First-principles data

Compound & Space group & Case & Functional & Remark & Result \\
\hline
Sc$_{2}$Ti$_{4}$O$_{11}$ & C2/m & - & r2SCAN & - & m$_{h}$* (harmonic average over directions) 2.234 m_0 \\
LiScSe$_{2}$ & R$\bar{3}$m & - & AM05 & without LO-TO splitting & top zone-centre optical mode 313 cm-1 \\
ordered BCl$_{1.5}$I$_{1.5}$ & P$\bar{6}$ & at a pressure of 1 GPa & LDA & - & calculated minimum vertical band gap 2.408 eV \\
Ca$_{2}$GeI$_{6}$ & R$\bar{3}$m & - & LDA & doubtful & m$_{h}$* (harmonic average over directions) 1.647 m_0 \\